Compound & System & Method & Remark & Migration barrier over 10 Å from the lowest-energy site [eV] \\
\hline
Ti atom dissolved interstitially in amorphous Si$_{3}$N$_{4}$ & charge 0, mean over cells & r2SCAN meta-GGA & not checked against measurements; a learned potential made the glass; the guest binds to a flaw of the glass in some cells; a lower path may be missing; charge or spin leaves the guest in some cells & 3.92 \\
Ca atom dissolved interstitially in amorphous HfO$_{2}$ & charge +2, mean over cells & DD-PBE0 on r²SCAN geometries & not checked against measurements; a learned potential made the glass; a lower path may be missing & 4.01 \\
extra Ag atom in H-free amorphous silicon oxycarbide with 9% C & charge +1, mean over cells & r²SCAN+rVV10 on r²SCAN geometries & not checked against measurements; the glass is a bond-switching model & 0.81 \\
extra Ag atom in ordinary-density amorphous SiO$_{2}$ built by bond switching & charge 0, mean over cells & HSE06 on r²SCAN geometries & not checked against measurements; the glass is a bond-switching model; a lower path may be missing & 0.97 \\